DFT results

compound  symmetry  system  theory  remark  surface energy σ [J/m²]
Ca2V2O7  C2/m  (110) surface, 16.7 Å film  r2SCAN  -  0.61
cubic Rb2ReCl6  Fm-3m  (111) facet, 17.2 Å slab  HSEsol  not the ground state; doubtful: it includes the strain energy of another functional's geometry  0.07
orthorhombic SrScCuSeTe2  Cmcm  (110) facet, 4.0 Å slab  TM  doubtful: it includes the strain energy of another functional's geometry  0.69
TaNiGe  Pnma  (001) surface, 7.1 Å film  PBEsol  -  2.67
rhombohedral V3AgS6  R-3  (11-20) facet, 8.2 Å slab  HSE06  doubtful: it includes the strain energy of another functional's geometry  0.05
tetragonal Ti3MoGa2  P4/mmm  (110) facet, 9.0 Å slab  r2SCAN-L  doubtful: it includes the strain energy of another functional's geometry  1.81
tetragonal FrNa2SbS4  I-42m  (100) facet, 11.0 Å slab  r2SCAN+rVV10  -  0.34
Ta2TiSiC4  P3m1  (11-20) surface, 6.5 Å film  PBEsol  -  2.15
trigonal CaMg2AsSb  P3m1  (11-20) facet, 9.0 Å slab  HSE06  -  0.71
tetragonal Mg2Zn3S4Se  I-4m2  (100) facet, 3.9 Å slab  r2SCAN  -  0.47
SrSiV2O8  P-3  (10-10) surface, 13.8 Å film  HSE06  -  0.78
rhombohedral Ni2CuSn4  R-3m  (0001) facet, 8.6 Å slab  HSE06  doubtful: it includes the strain energy of another functional's geometry  0.95